Simulation summary

Compound; Space group; Case; Theory; G [GPa]; Young's modulus (Y) [GPa]; measured
W2VNaO8; No. 13; -; r2SCAN+U; 52; 134; -
PtNiLa4Sb4; No. 187; -; r²SCAN; 32; 84; -
BeZr2N; No. 63; -; r²SCAN; 99.3; 248; -
Ca3Ge2P4; No. 14; -; r²SCAN; 42; 101; -
Ir3ScB2; No. 191; -; GGA-PBE; 132; 338; -
SnHgCs2Te4; No. 121; -; r2SCAN+rVV10; 10; 26; -
Tl2Te; No. 164; -; r2SCAN+rVV10; 12; 30.6; -
Re2Mo3C4; No. 160; -; r²SCAN; 250; 615; -
sapphire (Al2O3); -; -; r²SCAN; 164.9; 407; shear modulus = 163 GPa (trigonal, polycrystal, 293 K), Young's modulus = 400 GPa (corundum, ceramic, sintered)
SnTiLu; No. 139; no spin; r²SCAN; 43; 109; -
Mg8Gd; No. 164; -; GGA-PBE; 15; 39; -
Cr3Si-type HgZr3; -; -; r²SCAN; 63; 160; -
IrLaP; No. 109; -; r²SCAN; 46; 123; -
LuTaN2; P63/mmc; -; r²SCAN; 196; 474; -
Mo2CrB2; P4/mbm; -; r²SCAN; 201; 489; -
Al2Ta3Ti2C3; No. 166; -; r²SCAN; 148; 354; -
ZrBaB2O6; No. 4; -; r²SCAN; 79.4; 198; -
Ru2YB2; No. 70; -; r²SCAN; 59; 161; -
Na8K2O5; No. 166; -; r2SCAN+rVV10; 13; 32; -
Au3Ho; No. 139; -; GGA-PBE; 23.2; 65; -
GaNa3H6; No. 9; -; r²SCAN; 8.1; 21; -
Al2TaB6; No. 191; no spin; GGA-PBE; 146; 355; -
Ir3Ni2Gd; No. 191; -; r²SCAN; 97; 255; -
D03 Mg3La; -; -; GGA-PBE; 26; 63; -
AlRbSiO4; No. 173; -; r2SCAN+rVV10; 44; 109; -
Cr2NdBaO6; No. 225; -; GGA-PBE; 102; 257; -
CuIrB; No. 43; -; GGA-PBE; 68; 183; -
LaIr2B2; Fddd; -; GGA-PBE; 54.3; 148; -
Al2Be2O5; No. 15; -; r²SCAN; 145; 355; -
NaCsS; No. 129; -; r2SCAN+rVV10; 13; 32; -
Ir2HfB2; No. 9; -; r²SCAN; 136.6; 352; -
SnGaSr; No. 194; -; r2SCAN+rVV10; 32; 77; -